When the band of the O-H stretch of hydrogen-bonded OH bonded to Si (the 2nd highest in wavenumber of 3 such; one mode per cell) at the reacting site after the step O-H* + SiMe2(NMe2)2 → O-SiMe(NMe2)2* + CH4 on amorphous SiO₂ surface model (OH coverage = 4.1 nm⁻²) (lateral cell size 1.5 nm²) is calculated with r2SCAN+rVV10 (remark: such values missed their lab check in r2SCAN+rVV10; one small patch, and a learned potential made the glass; the product may have lower forms), the harmonic wavenumber is 3360 cm-1 and the ω_harm (D in place of H) is 2451 cm-1.

When interstitial Al in a-SiCN:H with 21 at.% H (mean of per-cell minimum-energy sites) is calculated with r2SCAN+rVV10 on r2SCAN geometries (remark: not checked against measurements; the glass is a bond-switching model; the guest binds to a flaw of the glass in some cells; an electronic state is unsure), the trap level Et − Ev (+/0) is 1.02 eV.

We ran transition-state theory on r2SCAN+rVV10 on the reaction Ru(PhEt)(Et-chd) → Ru(PhEt)* + Et-chd* (Ru(PhEt)(Et-chd) = (1-ethyl-1,4-cyclohexadiene)(ethylbenzene)ruthenium) at a full inhibitor layer of acetic acid (bound by AcOH → C2H3O2* + ½ H2; 7.6 per nm²), less one molecule per cell, on bare Ru(0001) surface (in-plane cell area 1.57 nm², pressure of the gas 10 Pa) (remark: not checked against measurements; a surface atom is drawn up, over an unknown barrier; from a constrained structure, not a true saddle; with estimated vibrations) and found that its log10 A (s⁻¹), reaction from the adsorbed state, 250 °C is 15.0 and its log10 of the first-order rate constant for reaction of the adsorbed species, in s⁻¹, at 250 °C is -57.7.

We ran r2SCAN + T-matrix and Boltzmann transport on magnesium in an interstitial position in zinc-blende silicon carbide (1E20 defects/cc, defect charge +2, free-carrier scattering off) (remark: this method missed its lab check on dopants that give free carriers; the defect's scattering is probably a little low; may not be converged in the phonon mesh) and found that its relative lowering of the 300 K lattice thermal conductivity is 45 % and its extra thermal resistivity at T = 300 K is 1.6 m K/kW.

When vacancy-assisted molybdenum migration in cubic copper [#225] (replacing copper, with a copper-site vacancy as its partner) is calculated with optB86b-vdW on r2SCAN geometries (remark: not checked against measurements), the activation energy for migration in three dimensions is 0.90 eV, the highest saddle-point energy for solute jumps, relative to the most stable solute–vacancy pair is 0.90 eV and the Eb(solute–vacancy), with Eb > 0 for attraction is 0.04 eV.

We ran DD-PBE0 on HSE06 geometries on interstitial Cd in diamond cubic Si [Fd-3m] (charge +1, spin 1/2, about Td symmetry, nucleus: Si with 4 Si at 2.35 to 2.46 Å and 1 Cd at 2.80 Å, 2.8 Å from the atom with the most spin, mean of 6 alike) (remark: this charge is never the stable one; probably depends on the cell's size; the isotropic part lacks core polarization) and found that its ²⁹Si Fermi contact term is -18.9 MHz and its ²⁹Si anisotropic HFCC A_aniso (A∥ = A_iso + 2A_aniso) is 0.18 MHz.

We ran r2SCAN+rVV10 on Ba-doped SrTiO₃ perovskite (3 Ba replacing Sr per 4 f.u.) (lowest arrangement found, (001) film at -2% biaxial strain, space group P4mm) (remark: not checked against measurements; for one orientation of the dopants) and found that its O-projected weight of the valence band edge is 0.99 and its Ti weight at the conduction band minimum (CBM) is 0.96.

We ran HSE06 on r2SCAN geometries on a Zn atom (neighbours O at 1.93, 1.97, 2.13 and 2.26 Å; nearest metal Ga at 2.73 Å; 1.88 Å from the defect) at an O vacancy (charge +1; the missing O was bonded to 1 In, 1 Ga and 1 Zn; nearest metals Zn at 1.9 Å, Ga at 2.0 Å, In at 2.6 Å, Ga at 2.6 Å and In at 2.9 Å) in amorphous InGaZnO₄ (a-InGaZnO₄) (remark: not checked against measurements; a learned potential made the glass; it may ionize in a larger cell; the isotropic part lacks core polarization; this form is never the stable one in HSE06) and found that its A_iso(⁶⁷Zn) is 82.5 MHz, its zinc-67 principal hyperfine parameter A of smallest magnitude is 75.3 MHz, its ⁶⁷Zn hyperfine tensor eigenvalue of second-largest magnitude is 75.8 MHz and its ⁶⁷Zn hyperfine tensor eigenvalue of greatest magnitude is 96.4 MHz.

When an antimony-on-silicon substitution in hafnon (hafnium silicate) is calculated with DD-RSH-CAM (remark: a charge may not be stable; this method missed its lab check on levels), the zero-phonon line for hole capture in charge state 0 is 5.14 eV, the Franck-Condon shift dFC for capture of a hole by a center of charge 0 is 1.90 eV, the average vibrational quantum for hole capture by a center of charge 0 is 62 meV, the lower bound on the Huang–Rhys factor S for hole capture in charge state 0 is 30.7, the classical activation energy for non-radiative capture of a hole by the defect with charge 0 is 1.39 eV and the luminescence peak if a centre of charge 0 captures a hole radiatively is 3.24 eV.

We ran HSE06-D3(BJ)//r2SCAN+rVV10 on the reaction Al* + 3 F* + CF3COOH(g) → Al vacancy + AlF2(CF3COO)(g) + HF(g) at a top Al atom (originally bonded to 3 O and 3 F) on fluorinated alpha-Al₂O₃(0001), 15.3 F/nm² (lateral cell area of 1.37 nm²) (remark: r2SCAN+rVV10 missed its lab check on which materials etch) and found that its overall reaction energy, normalised to the number of atoms removed is 4.37 eV.

We ran CCSD(T)//ωB97X-D3(BJ) on the gas-phase dissociation HfF3(NMe2) → HfF3 + NMe2 (remark: not checked against measurements) and found that its energy required to break the bond at T = 0 K is 4.16 eV.

When hydrogen in an interstitial position in baddeleyite-type hafnium oxide (net charge -1 e) is calculated with DFT-HSE06, the nearest-neighbor H–Hf distance is 1.98 angstrom, the spring constant for stretching between hydrogen and the closest hafnium atom is 2.7 eV/Å², the H–Hf distance to the 2nd nearest Hf atom is 2.00 angstrom, the H–Hf stretching force constant for the 2nd nearest Hf atom is 2.4 eV/Å², the nearest-neighbor H–O distance is 2.13 angstrom and the spring constant for stretching between hydrogen and the closest oxygen atom is 2.9 eV/Å².

We ran r2SCAN+rVV10 on the band of the symmetric C-H stretch of CH3 bonded to O (3 modes per cell) at the reacting site after the step N-H* + Hf(OMe)4 → N-Hf(OMe)3* + MeOH on β-Si3N4(0001) with 6.0 NH2 and 6.0 NH per nm² (1.5 nm² cell) (remark: such values missed their lab check in r2SCAN+rVV10; the product may have lower forms) and found that its intensity-weighted average harmonic wavenumber is 2926 cm-1, its Morse-estimated fundamental ν01 is 2791 cm-1 and its ω_harm (D in place of H) is 2097 cm-1.

We ran ωB97M-V//ωB97X-D3(BJ) on the gas-phase dissociation PMe2(NEt2)⁺ → PMe2 + NEt2⁺ (rearranged) (remark: not checked against measurements) and found that its dissociation energy (T = 0 K) is 1.01 eV.

When scission of surface-bound CH₂CH into surface-bound CH₂ and CH on the Ni/Si termination of NiSi(111) is calculated with rev-vdW-DF2 (remark: not checked against measurements), the reaction energy with each species adsorbed separately is 0.40 eV.

We ran transition-state theory on rev-vdW-DF2//r2SCAN+rVV10 on the reaction Ru(tmm)(CO)3 → C7H5O3Ru* + H* (by C-H scission; Ru(tmm)(CO)3 = tricarbonyl(trimethylenemethane)ruthenium) at a full inhibitor layer of butanal (bound by butanal → C4H7O* + ½ H2; 4.0 per nm²) on bare W(110) surface (in-plane cell area 1.48 nm², pressure of the gas 10 Pa) (remark: not checked against measurements; an unconfirmed saddle; the inhibitors move aside, over an unknown barrier; with estimated vibrations) and found that its log10 of the first-order rate constant for reaction of the adsorbed species, in s⁻¹, at 250 °C is -8.6.

We ran rev-vdW-DF2//r2SCAN+rVV10 on ZnEt2 adsorbed on bare Si0.5Ge0.5(100), with buckled dimers (p(2×2)) (associative (non-dissociative) adsorption at 0.82 nm⁻²) (remark: the same calculation in r2SCAN+rVV10 missed its lab check; one random arrangement of the alloy; at best metastable, as a reacted form is lower in r2SCAN+rVV10) and found that its E_ads (negative for stable adsorption) is -0.69 eV.

When NH₂ on clean Ir(111) (associative (non-dissociative) adsorption at 0.98 nm⁻²) is calculated with vdW-DF2 (remark: the same calculation in r2SCAN+rVV10 missed its lab check), the E_ads (negative for stable adsorption) is -2.39 eV.

When the vacancy-nitrogen pair (V_{Mg}–N_{O}) in rock-salt magnesium oxide (charge -2, spin 1/2, about C4v symmetry, nucleus: Mg with 5 O at 2.05 to 2.18 Å and 1 N at 2.09 Å, 2.09 Å from the atom with the most spin, mean of 4 alike) is calculated with r2SCAN on HSE06 geometries (remark: the isotropic part lacks core polarization), the A_iso(²⁵Mg) is 4.05 MHz and the b(²⁵Mg) = (A∥ − a)/2 is -0.19 MHz.

We ran rev-vdW-DF2 on the dissociation of adsorbed SiH₂N(CH₃)₂ to adsorbed N(CH₃)₂ and SiH₂ on Sc/Si-terminated ScSi(010) (c < a < b setting) (remark: this method missed its lab check; the program warned about an electronic state; no saddle, as the path falls straight to the products) and found that its ΔE_max of the proposed path vs. adsorbed reactant is 0.21 eV.

We ran harmonic transition-state theory on rev-vdW-DF2 on the bond-breaking step HCOOH* → COOH* + H* on fluorine-precovered molybdenum (110), 7.1 F nm⁻² (simulation cell of 1.12 nm² in the surface plane) (remark: this method missed its lab check on clean surfaces' barriers; the layer rearranges into a higher form than its reference, and a lower one may exist; the barrier may be too high, as the path starts above the reactants' lowest state) and found that its decadic logarithm of the forward rate coefficient in s⁻¹ at 200 °C is 9.0, its decadic logarithm of the forward rate coefficient in s⁻¹ at 300 °C is 9.8 and its decadic logarithm of the forward rate coefficient in s⁻¹ at 400 °C is 10.4.

We ran DFT-r2SCAN on a Ga atom (bonded to 4 O at 1.87 Å) in amorphous InGaZnO_x (In/Ga/Zn molar ratio 1/3/2) (defect-free, melt-quenched sample 7) (remark: such values missed their lab check; a learned potential made the glass) and found that its NQCC C_Q for Ga-71 is 34.8 MHz and its EFG asymmetry parameter η is 0.03.

When the gas-phase ligand exchange Ti(N(CH3)2)4 + AlH3 → TiH(N(CH3)2)3 + AlH2(N(CH3)2) is calculated with PBE0-D3(BJ)//ωB97X-D3(BJ) (remark: not checked against measurements), the reaction enthalpy ΔHr (298 K) is -0.2 kJ mol⁻¹.

When a two-atom system of uncharged O and Au in free space (state: lowest found, energy reference: free atoms) is calculated with scalar-relativistic ωB97M-V (remark: not checked against measurements), the pair potential V(r) at r = 1.1 Å is 35.35 eV, the pair potential V(r) at r = 1.2 Å is 19.65 eV, the pair potential V(r) at r = 1.3 Å is 10.07 eV, the pair potential V(r) at r = 1.4 Å is 4.374 eV, the pair potential V(r) at r = 1.5 Å is 1.102 eV and the pair potential V(r) at r = 1.6 Å is -0.686 eV.

When gaseous ReI5 (name: rhenium pentaiodide) is calculated with r2SCAN-D4//ωB97X-D3(BJ) (remark: not checked against measurements; includes a large, rough spin-orbit shift), the vertical ionisation energy (VIE) is 7.82 eV.

When a two-atom system of uncharged C and Br in free space (lowest-energy state found, μ > 0 for Br(δ+) polarity) is calculated with scalar-relativistic r2SCAN, the dipole moment at a separation of 1.5 Å is 2.87 D and the dipole moment at a separation of 1.6 Å is 2.52 D.

When Ga_Au at the unstable stacking fault along the 1/6[112̄] slip path on (111) in cubic gold [#225] is calculated with PBEsol on r2SCAN geometries (remark: not checked against measurements), the E_seg at the site nearest the fault plane, negative for binding is -0.060 eV.

When an ordered monolayer of the thiol C12H26S (R-SH → RS* + H*, R = dodecyl, H* on a surface anion) on bare rutile TiO2(110) (areal density 3.49 nm⁻², 2-molecule supercell) is calculated with optB88-vdW on rev-vdW-DF2 geometries (remark: this kind of calculation missed its lab check; sensitive to the slab's thickness; such changes were mostly too negative; protons moved, so the layer isn't quite the equation's product), the work function shift relative to the uncoated surface, from the vacuum potential step in the absence of band bending is -1.20 eV.

We ran r2SCAN+rVV10 on rescaled rev-vdW-DF2 geometries on O in place of one Al atom 4.0 Å below the Al-terminated Al3Ti(110) surface (O relaxes off the site) (remark: the same calculation in rev-vdW-DF2 missed its lab check on pure metals) and found that its energy to replace one aluminum atom with oxygen, using gaseous H₂O minus H₂ as the source and solid aluminum as the sink is 0.94 eV.

We ran ωB97M-V//ωB97X-D3(BJ) on the prereaction complex for Al(CH₃)₃(g) + SiH₃OH(g) → Al(OSiH₃)(CH₃)₂(g) + CH₄(g) (singlet; second reactant: a molecular model of a lone silanol, in its smallest model; surface modeled: silica) (remark: not checked against measurements) and found that its ΔH(298 K) relative to separated reactants is -66.7 kJ mol⁻¹.

When a substitutional palladium atom in cubic aluminum [#225] is calculated with LAK + defect scattering theory, the residual resistivity per atomic percent in the dilute limit is 2.47 μΩ cm per at.%.

We ran transition-state theory on r2SCAN-D4//PBE0-D3(BJ) on the gas-phase reaction SiH3(OiPr) → SiH3(OH) + propene (remark: not checked against measurements) and found that its log10 of the high-pressure-limit rate constant in s⁻¹ at 200 °C is -11.7, its log10 of the high-pressure-limit rate constant in s⁻¹ at 300 °C is -7.2 and its log10 of the high-pressure-limit rate constant in s⁻¹ at 400 °C is -4.1.